DFT results

r²SCAN+D3(BJ)-ATM gives orthorhombic ZnSr$_2$PAs(110) (space group Cmc2$_1$) (4.1-Å-thick slab) a surface formation energy of 0.82 J/m^2.
PET-OMat-S (machine-learned potential) gives the (110) surface of Ti5MnRh4 (space group P4/mmm) (6.3 Å film) a surface formation energy of 1.98 J/m^2.
MACE-MPA-0 (machine-learned potential) predicts that tetragonal FeMn$_2$B$_2$(101) (space group P4/mbm) (5.1-Å-thick slab) has a surface formation energy of 3.12 J/m^2.
PET-OMat-S (machine-learned potential) gives orthorhombic NiPdTe(010) (space group Pnma) (9.4-Å-thick slab) a surface formation energy of 0.71 J/m^2.
PET-MAD-S 1.6 (machine-learned potential) predicts that ThCr2Si2-type Rh$_2$BaAs$_2$(101) (space group I4/mmm) (3.8-Å-thick slab) has a surface formation energy of 0.97 J/m^2.
DFT-r2SCAN predicts that orthorhombic AgCs$_3$F$_4$(100) (space group Immm) (4.0-Å-thick slab) has a surface formation energy of 0.19 J/m^2.
r²SCAN+SOC predicts that orthorhombic NiIr$_2$(001) (space group Pnma) (3.9-Å-thick slab) has a surface formation energy of 2.40 J/m^2.
DFT-r2SCAN predicts that orthorhombic VZr$_2$CN$_2$(010) (space group Imm2) (6.7-Å-thick slab) (remark: doubtful: it includes the strain energy of another functional's geometry) has a surface formation energy of 1.23 J/m^2.